r2SCAN+rVV10 run on GaF3(01-12) at its sixfold site, top Ga atom (originally bonded to 6 F) carrying 2 Br (the surface has 2 F fewer), 2.01 nm² cell (remark: a state may be metastable) finished: Bader charge of the Ga atom = 1.97 e, total Bader charge of the ligands = -0.84 e, outward displacement of the Ga atom = -0.01 Å, length of the Ga atom's shortest bond to the surface = 1.88 Å, number of the Ga atom's remaining bonds to the surface = 4
r2SCAN+rVV10 run on 2H-molybdenum ditelluride, point defect Ga_Mo finished: Bader charge of the Ga atom (defect charge -2) = 0.68 e